Calculated properties

bare Al(111), Ru atom (bonded to 4 O) of intact adsorbed RuO4, coverage 0.91 per nm² by PBEsol ΔSCF on r²SCAN+rVV10 geometries (remark: its lab check passed, but had no case like this; its calibration, in a metal, may not carry over; at best metastable, as a reacted form is lower; less sure for a transition metal in a compound) => binding energy of the Ru 3d5/2 photoemission line (zero at the Fermi level, calibrated using one measured line) 281.78 eV
Ru(0001) with one hcp-bound O atom per four top-layer Ru atoms (2×2 periodicity), surface Ru atom (bonded to 9 Ru, and to N and Si of the adsorbate; 1.2 Å below the adsorbate-free surface's top heavy atom) beside reacted SiH2(NEt2)2 (split into C8H20N2Si (on O and Ru) and 2 × H (on Ru)), surface coverage 0.57 nm⁻² by r²SCAN ΔSCF on r²SCAN+rVV10 geometries (remark: its lab check passed, but had no case like this; other products may be lower) => binding energy of the Ru 3d5/2 photoemission line (zero at the Fermi level, calibrated using one measured line) 279.89 eV, Ru 3d5/2 CLS relative to the substrate component -0.10 eV, Ru 3d5/2 initial-state shift vs. the substrate line -0.10 eV, relaxation contribution to the Ru 3d5/2 chemical shift with respect to the substrate peak 0.00 eV
clean p(2×2)-reconstructed Si$_{0.5}$Ge$_{0.5}$(100) surface with asymmetric dimers, Ru atom (in O3Ru; bonded to 3 O, and to Si and 2 Ge of the surface) of reacted RuO4 (split into ORu (on Ge and Si), 2 × O (on Ge and Si) and O (on Si)), surface coverage 0.82 nm⁻² by PBEsol ΔSCF on r²SCAN+rVV10 geometries (remark: its lab check passed, but had no case like this; one random arrangement of the alloy; its calibration, in a metal, may not carry over; other products may be lower; less sure for a transition metal in a compound) => Ru 3d5/2 binding energy (referenced to the vacuum level of the adsorbate-free surface, calibrated to one measured line) 284.39 eV